DFT results

| Crystal | Symmetry | System | Method | Remark | Average outward breathing displacement of the defect's nearest neighbours [Å] | Maximum atomic displacement in the host lattice [Å] |
|---|---|---|---|---|---|---|
| MgCd4Zn3S8 | Pm | neutral Cd vacancy (site 4 of 4), 32-atom cell | DFT-r2SCAN | - | -0.104 | 0.181 |
| Hf4O | R-3 | neutral Hf vacancy (13-fold site), 30-atom cell | DFT-r2SCAN | - | 0.137 | 0.162 |
| trigonal Zr₃S₄Te₂ | P3m1 | v_{Zr}[0] defect (site 3 of 3), supercell of 36 atoms | r2SCAN+D3(BJ) | doubtful: the cell, or its vacuum, may be too small for this result | -0.048 | 0.413 |
| trigonal ordered InSe₀.₇₅S₀.₂₅ | P-3m1 | v_{S}[0] defect, supercell of 48 atoms | r2SCAN+D3(BJ) | - | -0.381 | 0.389 |
| monoclinic BaV₂O₆ | C2/m | Va_{O}[0] defect (site 2 of 3), supercell of 27 atoms | DFT-PBEsol | - | 0.127 | 0.275 |
| TlSbTeO6 | P312 | neutral O vacancy, 27-atom cell | DFT-r2SCAN | - | 0.074 | 0.438 |
| orthorhombic Ag₂SbBS₄ | Pmn2₁ | B_{S}[0] defect (site 1 of 3), supercell of 32 atoms | DFT-r2SCAN | - | -0.041 | 0.603 |
| BeGePAs | Cc | neutral Ge-on-As antisite, 40-atom cell | DFT-r2SCAN | - | 0.006 | 0.070 |
| CaRuIrSi2 | I-4m2 | neutral Ca vacancy, 25-atom cell | DFT-r2SCAN | - | -0.004 | 0.017 |
| trigonal ordered CdS₀.₅Te₀.₅ | P3m1 | Te_{Cd}[0] defect (site 4 of 6), supercell of 36 atoms | DFT-HSE06 | - | 0.143 | 0.553 |
| tetragonal V₃W₃N₄ | P4mm | Va_{N}[0] defect (site 1 of 4), supercell of 40 atoms | DFT-r2SCAN | - | -0.010 | 0.149 |
| orthorhombic RuIrO₄ | Cmmm | v_{Ir}[0] defect, supercell of 24 atoms | DFT-r2SCAN | - | 0.173 | 0.217 |
| tetragonal Fe₄Co₄Ni₅ | I4/m | v_{Fe}[0] defect, supercell of 26 atoms | DFT-r2SCAN | - | -0.038 | 0.087 |
| hexagonal TiMoAlC | P6₃mc | v_{Mo}[0] defect, supercell of 32 atoms | DFT-r2SCAN | - | 0.018 | 0.078 |
| trigonal In₂Ga₄PSb₅ | P3m1 | v_{P}[0] defect, supercell of 48 atoms | DFT-PBEsol | - | -0.456 | 2.093 |
| monoclinic ordered Hf₀.₄Zr₀.₄Ti₀.₂S₂ | Cm | v_{S}[0] defect (site 10 of 10), supercell of 30 atoms | r2SCAN+D3(BJ) | - | 0.334 | 0.382 |
| Al4NP2As | Pmm2 | neutral P vacancy (site 2 of 2), 32-atom cell | DFT-r2SCAN | - | -0.160 | 0.344 |
| monoclinic Pt₆PdNi₈ | C2/m | Ni_{Pt}[0] defect (site 1 of 2), supercell of 30 atoms | DFT-r2SCAN | - | -0.040 | 0.090 |
| hexagonal Pt₃Ni | P-6m2 | v_{Pt}[0] defect (next to 3 Ni and 9 Pt), supercell of 36 atoms | DFT-r2SCAN | doubtful: the cells may be in different spin or electronic states, so their differences needn't come from the stated change | -0.039 | 0.065 |
| monoclinic MgPb₂SnTe₄ | P2/m | Mg_{Pb}[0] defect (site 2 of 2), supercell of 32 atoms | DFT-r2SCAN | - | -0.171 | 0.277 |
| Cd2Zn3Se5 | R3m | neutral Se vacancy (site 2 of 5), 40-atom cell | DFT-HSE06 | - | -0.211 | 1.128 |
| In2Al3P5 | Cm | neutral Al vacancy (site 2 of 3), 30-atom cell | DFT-r2SCAN | - | 0.086 | 0.157 |
| trigonal Hf₅Mo₅Ge₆ | P321 | v_{Mo}[0] defect (14-fold site), supercell of 32 atoms | DFT-r2SCAN | - | -0.018 | 0.135 |
| trigonal TiPt₄S₁₀ | P-3m1 | v_{S}[0] defect (site 4 of 5), supercell of 45 atoms | r2SCAN+D3(BJ) | - | -0.026 | 0.111 |